* Cu_Al at the Σ5(210)[001] STGB in RuAl (CsCl structure), solute coverage of 0.84 nm⁻²: DFT (PBEsol) (remark: not checked against measurements) E_seg at the most stable site vs. the same site type in bulk RuAl (negative if bound) -0.53 eV